cubic barium titanium oxide by PW91 -> highest zone-center phonon frequency of the computed cell 736.2 cm^-1
tetragonal Mg2ZnAs2P4 [P-42m] by PET-MAD-S 1.6 (machine-learned potential) -> highest zone-center phonon frequency of the computed cell 349.5 cm^-1
monoclinic InAl3AsP3 [Cm] by PBEsol -> highest zone-center phonon frequency of the computed cell 435.2 cm^-1, enthalpy of mixing ΔH_mix from the I-42m end members InAl3P4 and InAl3As4 3.010 meV/atom
TaV2NbO10 [Amm2] by PET-OMat-S (machine-learned potential) -> highest zone-center phonon frequency of the computed cell 955.3 cm^-1
monoclinic Ti2GeO6 [C2] by PBE -> highest zone-center phonon frequency of the computed cell 926.5 cm^-1, enthalpy of mixing ΔH_mix from the P3221 end members GeO2 and TiO2 -0.674 meV/atom
orthorhombic HfSiZrTiO8 [Pmm2] by MACE-MPA-0 (machine-learned potential) -> highest zone-center phonon frequency of the computed cell 1001 cm^-1
zinc-blende CdTe [F-43m] by PBEsol -> highest zone-center phonon frequency of the computed cell 147.9 cm^-1
zinc-blende cadmium(II) selenide by PET-OMat-S+D3(BJ) (machine-learned potential) -> highest zone-center phonon frequency of the computed cell 183.1 cm^-1
rhombohedral Mg4Sn3SiN8 [R3m] by PBE -> highest zone-center phonon frequency of the computed cell 843.6 cm^-1, enthalpy of mixing ΔH_mix from the R3m end members MgSnN2 and MgSiN2 14.22 meV/atom
cubic ordered Al0.75In0.25Sb [P-43m] by PBEsol -> highest zone-center phonon frequency of the computed cell 319.9 cm^-1, enthalpy of mixing ΔH_mix from the F-43m end members AlSb and InSb 5.542 meV/atom
AlGaF6 [R-3] by PBE -> highest zone-center phonon frequency of the computed cell 652.4 cm^-1, enthalpy of mixing ΔH_mix from the R-3c end members GaF3 and AlF3 6.249 meV/atom
triclinic Zn4SiGe3N8 [P1] by r2SCAN -> highest zone-center phonon frequency of the computed cell 849.5 cm^-1, enthalpy of mixing ΔH_mix from the P21/c end members ZnGeN2 and ZnSiN2 3.398 meV/atom
monoclinic LiSn2As2 [C2/m] by PET-MAD-S 1.6 (machine-learned potential) -> highest zone-center phonon frequency of the computed cell 230.8 cm^-1
monoclinic ordered InTe0.5S0.5 [Cm] by PET-MAD-S 1.6+D3(BJ) (machine-learned potential) -> highest zone-center phonon frequency of the computed cell 265.1 cm^-1
LiNbO3-type lithium metatantalate by PBE -> highest zone-center phonon frequency of the computed cell 883.5 cm^-1
orthorhombic ordered Sn0.5Ge0.5O2 [Cmmm] by SevenNet-l3i5 (machine-learned potential) -> highest zone-center phonon frequency of the computed cell 751.0 cm^-1